Formula; System; Method; Remark; Result
OH on clean α-MoO3(010); non-dissociative adsorption, θ = 0.77 nm⁻²; ωB97M-V//r2SCAN+rVV10; not checked against measurements; adsorption energy, defined as E(adsorbate/surface) − E(surface) − E(free adsorbate) -0.25 eV
SiI3N(C(CH3)(NCH(CH3)2))(CH(CH3)2) adsorbed on a NiSi2(111) slab terminated by Si atoms; -; r2SCAN+rVV10//rev-vdW-DF2; "the same calculation in rev-vdW-DF2 missed its lab check; a lower, chelated state may have been missed"; "energy of adsorption (negative = exothermic) -0.32 eV; ΔE_f (references: CH4(g), NH3(g), SiH4(g), HI(g), H2(g)) 4.60 eV"
oxygen atom adsorbed on the clean (110) facet of NiAl; at an adsorbate coverage of 1.08 per square nanometre; r2SCAN+rVV10; this method missed its lab check; "adsorption energy, defined as E(adsorbate/surface) − E(surface) − E(free adsorbate) -6.11 eV; E(adsorbate/surface) − E(surface) − ½E(O2) -3.28 eV"
iPrCpH adsorbed on hydroxylated α-Al2O3(0001), with 15.3 bridging OH per nm²; coverage 0.73 per nm², intact; RPBE-D3//r2SCAN+rVV10; not checked against measurements; adsorption energy, defined as E(adsorbate/surface) − E(surface) − E(free adsorbate) -0.83 eV